Simulation summary

the aqueous cleavage of the Al-O bond of [Al(OH)3-OSi(OH)3]⁻ (a cluster model of a silicate of Al) by HF2⁻ (3 further explicit waters, etchant at 1 mol/L, a path on which the metal first binds the new group) was studied in r²SCAN-D4/SMD//B3LYP-D4 (remark: this method missed its lab check; continuum solvation is poor at so high a charge; includes the metal's uptake of water; the metal may hold too few waters; forms with a further bridge, which can be much lower, were left out), where its Gibbs free energy of the product complex relative to the separated reactants at 25 °C equals -26.5 kJ/mol.
Within ωB97M-V/SMD//B3LYP-D4, the reaction of Si(CH₃)(NH₂)₂–NHSiH₃ (model compound for SiCN) with H₃PO₄ and the H₃O⁺ ion that cleaves the Si–N linkage in water (reactants plus 3 explicit H2O, preformed etchant complex conc. 1 M, associative mechanism) (remark: this method missed its lab check) is found to have a Gibbs free energy of the product complex relative to the separated reactants at 25 °C of -81.4 kJ/mol.